AgNCO (P21/m), sheet, 1 layer
functional: GAM
EA: 4.2 eV

angelellite (Fe4As2O11) (No. 2), neutral Fe vacancy defect (Vac_Fe) (site 2 of 2), 34-atom host supercell
functional: HISS
remark: not the ground state
theoretical largest gap near E_F: 1.602 eV
theoretical occupied-unoccupied gap: 1.602 eV
cell spin magnetic moment: 32 μB
largest atomic spin magnetic moment: 4.224 μB

Sr2Ag4ZnSn3 (C222)
functional: rev-vdW-DF2
density of states within about 0.4 eV of the Fermi energy: 0.444 states/eV per atom

tetragonal Nb6WPd(100) surface (No. 139), 6.9 Å thick
functional: HSE
density of states within about 0.2 eV of the Fermi energy: 0.981 states/eV per atom

triclinic Nb3Ni5Sb5 (No. 1), Mo incorporated on the Nb sublattice (Mo_Nb) (site 1 of 2), 1 of 6 replaced
functional: r²SCAN
unit-cell parameter a: 5.932 Å
lattice parameter b: 7.148 Å
unit cell dimension c: 7.195 Å
avg. dopant–NN distance (4 neighbors): 2.441 Å
change in average atomic volume: -0.602 %

tetragonal Hf2MoSi2(101) surface (No. 127), 11.4 Å thick
functional: r²SCAN
surface energy per unit area: 2.6 J/m²

monoclinic Cs5F4Cl(110) surface (No. 12), 8.1 Å thick
functional: GGA-PBEsol
ionization energy: 5.2 eV

NbV3Mo2Al2 (C2)
functional: BEEF-vdW
heat of formation: -0.2 eV per atom